the gas-phase oxidative addition Ru(CH3)Cp(CO) + CH3OH → RuH(CH3O)(CH3)Cp(CO) was studied in ωB97X-D3(BJ), where its Hirshfeld partial charge on the Ru atom of the first reactant equals 0.32 e, its O–H interatomic distance for the bond undergoing reaction in the second reactant equals 0.96 angstrom, its O–H Mayer bond order in the second reactant (reacting bond) equals 0.98 and its net atomic charge of O in the second reactant from Hirshfeld analysis equals -0.26 e.